Simulation summary

ZnF$_3$(H$_2$O)$_2$⁻ (aq), trigonal-bipyramidal coordination, total spin 0 | ωB97M-V/SMD//B3LYP-D4 with no outer waters | orbital energy of the HOMO -11.111 eV | ε$_{LUMO}$ (orbital may be diffuse) 0.803 eV | implicit solvation energy -347.0 kJ/mol | μ (center-of-mass origin) 3.31 D
aqueous [Co(C$_6$H$_5$N$_3$)(H$_2$O)$_5$]³⁺ ion, octahedral, singlet, ligand bound by 1 ring N, protonated at ring N; ligand, in any protonation state: benzotriazole | ωB97M-V/SMD//B3LYP-D4 with no outer waters | orbital energy of the HOMO -9.592 eV | ε$_{LUMO}$ (orbital may be diffuse) -1.526 eV | implicit solvation energy -1781.1 kJ/mol | μ (center-of-mass origin) 18.45 D
CH$_4$N$_2$O molecule in water, singlet; ligand, in any protonation state: urea | ωB97M-V/SMD//B3LYP-D4 with no outer waters | orbital energy of the HOMO -10.119 eV | ε$_{LUMO}$ (orbital may be diffuse) 1.067 eV | implicit solvation energy -63.9 kJ/mol | molecular dipole moment 6.55 D
aqueous [CeF2(H2O)6]⁺ ion, dodecahedral, doublet | ωB97M-V/SMD//B3LYP-D4 with no outer waters | orbital energy of the HOMO -8.255 eV | ε$_{LUMO}$ (orbital may be diffuse) 0.294 eV | implicit solvation energy -472.1 kJ/mol | μ (center-of-mass origin) 16.48 D
[AsCl(OH)$_2$] (solvent: water), singlet trigonal-pyramidal species | ωB97M-V/SMD//B3LYP-D4 with no outer waters | orbital energy of the HOMO -10.380 eV | ε$_{LUMO}$ (orbital may be diffuse) 0.858 eV | implicit solvation energy -65.9 kJ/mol | molecular dipole moment 3.03 D
[Ag(C$_3$H$_4$N$_2$)(H$_2$O)$_3$]⁺ dissolved in water, roughly tetrahedral, singlet, ligand bound by 1 ring N, protonated at ring N; ligand, in any protonation state: pyrazole | ωB97M-V/SMD//B3LYP-D4 with no outer waters | orbital energy of the HOMO -9.592 eV | ε$_{LUMO}$ (orbital may be diffuse) 0.408 eV | implicit solvation energy -248.8 kJ/mol | μ (center-of-mass origin) 3.37 D
aqueous [Cu(H2NSO3)(H2O)3], roughly tetrahedral, singlet, ligand bound by 1 amide N; ligand, in any protonation state: sulfamate | ωB97M-V/SMD//B3LYP-D4 with no outer waters | orbital energy of the HOMO -8.474 eV | ε$_{LUMO}$ (orbital may be diffuse) 0.513 eV | implicit solvation energy -148.8 kJ/mol | molecular dipole moment 14.45 D
aqueous [Rh(H$_2$O)$_6$]³⁺ ion, octahedral, spin multiplicity 1 | ωB97M-V/SMD//B3LYP-D4 with no outer waters | orbital energy of the HOMO -11.937 eV | ε$_{LUMO}$ (orbital may be diffuse) -0.807 eV | implicit solvation energy -2022.3 kJ/mol | μ (center-of-mass origin) 5.54 D